rock-salt PbTe in Fm-3m | r²SCAN | Poisson's ratio (Hill average) 0.244 | longitudinal speed of sound in a polycrystal 3.146 km/s | transverse speed of sound in a polycrystal 1.830 km/s | elastic Debye temperature 185.3 K [lab value: Poisson's ratio 0.26, longitudinal speed of sound 2910 m/s (rock-salt, ultrasonic), transverse speed of sound 1600 m/s (NaCl type), Debye temperature 125 K (cubic, single crystal)]